Simulation summary

formula & symmetry & case & theory & remark & result \\
\hline
Pt1 Sb2 & No. 164 & - & LDA & - & density of states within about 0.4 eV of the Fermi level 0.467 states/eV per atom \\
Cr2 Hf1 N4 W1 & No. 156 & - & r²SCAN & doubtful & volume 9.5 Å³ per atom \\
As6 Co9 Sb2 Zn7 & No. 225 & - & GGA-PBE & - & volume 15.2 Å³ per atom \\
W2MoS3Se3 & - & sheet, +1.2% uniaxial strain in its plane, at right angles to a shortest lattice vector & BLYP & - & theoretical band gap 1.55 eV \\